Task: estimate the DFT (PBEsol) result for the SrIr2Si2(100) surface (space group I4/mmm, #139) (slab thickness = 12.3 Å).
Answer: surface energy 1.8 J/m²

Task: estimate the HSEsol result for the Zr5AlPb2(101) surface (space group I4/mcm, #140) (slab thickness = 4.9 Å).
Answer: computed energy band gap 0.0 eV

Task: estimate the r2SCAN meta-GGA result for a Vac_Mo⁰ center in V3Mo3Sn2 (space group R32, #155) (simulation box of 32 atoms).
Answer: average nearest-neighbor outward relaxation at the defect site 0.003 Å and maximum host-atom displacement 0.149 Å

Q: What does PET-OMat-S (machine-learned potential) give for Zr6B2CS3 (space group C2/m, #12)?
A: The K0 is 144 GPa.